Calculated properties

At the PBEsol+D3 level, Sn substituting for P in chalcopyrite CdGeP2 [I-42d] (1 in 16) (remark: doubtful) shows a net magnetic moment of the simulation cell (spin only) of 0.087 μ_B and a maximum atom-resolved spin moment of 0.032 μ_B.
At the DFT (PBEsol) level, neutral Zr on the Rh site (Zr_Rh) in MgZrRuRh [P4mm, No. 99] (32-atom cell, chemical potentials of the pure elements) shows a formation energy of 1.85 eV.